DFT results

| crystal | symmetry | case | functional | remark | formation energy [eV/atom] |
|---|---|---|---|---|---|
| NiSe | R-3m | sheet, 1 layer | MACE-MPA-0 (machine-learned potential) | doubtful: it includes the strain energy of another functional's geometry | -0.26 |
| Ni5AgAu2In16 | I222, No. 23 | - | DFT (PBEsol) | - | -0.14 |
| Sc3VO6 | R-3, No. 148 | - | DFT (PBEsol) | - | -3.29 |
| SrYLuF8 | C2 | - | HSE06 hybrid DFT | - | -4.25 |